With hybrid DFT (HSE06), we obtain for V_O near the orthorhombic Hf0.5Zr0.5O2(100)/amorphous Al2O3 interface (in orthorhombic Hf0.5Zr0.5O2, 3.3 Å from interface 1, at a mixed 1Hf/2Zr coordinated site) (remark: one site in one model; this method missed its lab check) a 91Zr isotropic hyperfine interaction at the main spin-bearing atom, charge state +1 of -120.0 MHz. Calculations on interstitial H near the interface of amorphous ZrO2 on amorphous Al2O3 (4.2 Å into the amorphous ZrO2 from interface 2, bonded to 1 O at charge +1, bonded to 2 Zr at charge -2) with hybrid DFT (HSE06) (remark: one site in one model; this method missed its lab check) yield a 91Zr isotropic hyperfine interaction at the main spin-bearing atom, charge state -2 of 59.4 MHz.